| formula | system | method | remark | result |
|---|---|---|---|---|
| Ga vacancy near the interface of coherently strained Al$_{0.5}$Ga$_{0.5}$N on GaN(0001) | 3.6 Å deep in GaN from interface 1, the Ga-polar (0001) face of GaN in contact with Al$_{0.5}$Ga$_{0.5}$N, 4-fold N coordinated | HSE | one site in one model; a metastable level; the defect moves or rebonds away from this site; a broken-symmetry spin state; this method missed its lab check | transition level above valence band of GaN (+2/+1) 0.94 eV; transition level below conduction band of GaN (+2/+1) 2.27 eV; transition level above valence band of Al0.5Ga0.5N (+2/+1) 1.37 eV; transition level below conduction band of Al0.5Ga0.5N (+2/+1) 2.78 eV |
| hydroxylated hexagonal La$_2$O$_3$(0001) at a coverage of 10.0 OH per nm² | gain peak (mostly the O-H stretch of weakly hydrogen-bonded OH bonded to Hf and two La) in the infrared difference spectrum (after less before, reacting groups only, field normal to the surface, 20 cm-1 line width) of the step O-HfCl3* + H2O → O-HfCl2(OH)* + HCl (earlier: HfCl4 binds at O-H and loses Cl as HCl), slab model with a cell area of 1.2 nm² | r2SCAN+rVV10 | not checked against measurements; one of several forms of this termination; the product may have lower forms | infrared intensity gained (per cell, as that of one line of the same height) 6.2 km/mol |
| •C≡Si3 center with Cl added close to the interface of Al$_2$O$_3$ with (0001)-oriented 4H-SiC | d = 1.0 Å into 4H-SiC, interface 2: Al$_2$O$_3$/C-face 4H-SiC(000$\bar{1}$) | TASK | one site in one model; shallow levels aren't counted; a lower structure may be missing; includes a wider rearrangement of the stack; involves a charge that breaks a bond of the interface's own; the carrier is trapped on other atoms nearby | stable charge with the Fermi level at the VBM of 4H-SiC 0.00 e; stable charge with the Fermi level at the CBM of 4H-SiC -2 e |
| lone Pt adatom on Pt(111) precovered with 0.25 ML of Cl | - | GGA-PBEsol | the clean slab's structure differs between functionals; the added element's arrangement is assumed | distance to the nearest Cl atom (at the easiest hop's saddle) 2.25 Å; height above the clean surface's outermost atom (at the easiest hop's saddle) 0.43 Å; Bader charge (at the easiest hop's saddle) 0.26 e; magnitude of its Hirshfeld spin moment (at the easiest hop's saddle) 0.00 μB |